We ran r2SCAN molecular dynamics on the recoil ejection of SiF from the surface of F-modified (100) Si (2×1 reconstruction, starting termination of one H per dimer atom, 1.7 F-for-H substitutions per nm²) (COM kick to SiF along the outward normal, 3 Si-Si bonds to slab, group's Si at depth 1.51 Å from topmost atom, A_cell = 1.18 nm², T = 0 K) (remark: not checked against measurements) and found that its outward kinetic energy left to the SiF once it has escaped (estimated after a recoil of 8.683 eV) is 0.37 eV and its outward kinetic energy left to the SiF once it has escaped (estimated after a recoil of 9.27 eV) is 1.12 eV.